Simulation summary

DFT-PBEsol gives monoclinic Ba4SnTe3S12 (Pm) (remark: doubtful: the cell and its end members may not have kept one structure) an energy of mixing from BaTeS3 and BaSnS3 in the Pnma structure of 19.14 meV/atom.